First-principles data

With DFT-PBE, we obtain for PbGaIn$_{2}$Sr$_{2}$ [#156] a unit-cell edge length a of 4.831 angstrom and a unit cell dimension c of 9.380 angstrom.
With DFT-PBE, we obtain for CoFeSi$_{4}$ [#166] a unit-cell edge length a of 3.799 angstrom, a unit cell dimension c of 18.60 angstrom, a density of 4.865 g cm⁻³, an average nearest-neighbor distance of 2.326 angstrom and a shortest interatomic distance of 2.325 angstrom.
With r2SCAN+D3(BJ), we obtain for antimony trisulfide [#12] a unit-cell edge length a of 14.31 angstrom, a b-axis lattice constant of 3.789 angstrom, a unit cell dimension c of 9.439 angstrom, a density of 4.448 g cm⁻³, an average nearest-neighbor distance of 2.483 angstrom and an angle between the a and c axes of the conventional cell of 97.71 deg. Experiment gives Sb2S3 (black, Pnma) a density of 4.6 g/cm³ (298 K).
Calculations on GeBi$_{2}$Sb$_{2}$Te$_{7}$ [#164] with rev-vdW-DF2 yield a unit-cell edge length a of 4.346 angstrom and a unit cell dimension c of 23.84 angstrom.
Calculations on Mg2HgZn3S6 [P3m1] with DFT-PBEsol yield a unit-cell edge length a of 3.907 angstrom and a unit cell dimension c of 19.34 angstrom.
Calculations on the Ge$_\text{Ga}$ defect (site 1 of 2) in Ga$_{2}$InAlS$_{6}$ [#146] (1 out of 6) with DFT-PBEsol yield a unit-cell edge length a of 6.222 angstrom, a unit cell dimension c of 16.88 angstrom, a mean dopant-site bond length (CN = 6) of 2.539 angstrom and a ΔV$_{atom}$/V$_{atom}$ of 0.904 %.
With r2SCAN+rVV10, we obtain for 6R-tantalum disulfide a unit-cell edge length a of 3.343 angstrom and a unit cell dimension c of 35.98 angstrom. Measurements on TaS2 (R3m) find a = 3.335, c = 35.85 Å (hR6, hexagonal cell).
With DFT-PBE, we obtain for Ga$_{2}$PSb [#160] a unit-cell edge length a of 4.146 angstrom, a unit cell dimension c of 20.39 angstrom, a density of 4.795 g cm⁻³, an average nearest-neighbor distance of 2.465 angstrom and a shortest interatomic distance of 2.381 angstrom.
With DFT-PBEsol, we obtain for the Hf$_\text{Zr}$ defect in scheelite-type zirconium silicate (1 out of 4) a unit-cell edge length a of 4.731 angstrom, a unit cell dimension c of 10.45 angstrom, a mean dopant-site bond length (CN = 8) of 2.187 angstrom and a ΔV$_{atom}$/V$_{atom}$ of -0.305 %.
Calculations on the Mn$_\text{Li}$ defect in lithium nitrate [#167] (1 out of 8) with DFT-PBEsol yield a unit-cell edge length a of 4.691 angstrom, a unit cell dimension c of 15.01 angstrom, a mean dopant-site bond length (CN = 6) of 2.129 angstrom and a ΔV$_{atom}$/V$_{atom}$ of 0.948 %.
With PBE+D3(BJ), we obtain for ZrSnSe2Te2 [P2/m] a unit-cell edge length a of 6.808 angstrom, a b-axis lattice constant of 3.817 angstrom, a unit cell dimension c of 7.039 angstrom, a density of 6.021 g cm⁻³, an average nearest-neighbor distance of 2.794 angstrom and an angle between the a and c axes of the conventional cell of 110.1 deg.
Calculations on a Si dopant on a N site (site 2 of 7) in monoclinic In₅GaAlN₇ [Cm, #8] (1 in 21) with DFT-PBE yield a unit-cell edge length a of 6.013 angstrom, a b-axis lattice constant of 3.472 angstrom, a unit cell dimension c of 20.34 angstrom, a mean dopant-site bond length (CN = 4) of 2.478 angstrom and a ΔV$_{atom}$/V$_{atom}$ of 2.952 %.